## vacancy on an O site with 2 Y taking the place of 2 neighbouring Hf near the monoclinic HfO2(001)/a-SiO2 interface, 0.7 Å inside the m-HfO2 layer, measured from interface 1
DFT-HSE06 results
remark: one site in one model; a hybrid's energy for a metal is a doubtful reference; not checked against measurements
passivation reaction energy (negative if exothermic) exchanging atoms with hcp Y and hcp Hf (Fermi level at mid-gap of monoclinic HfO2): -0.86 eV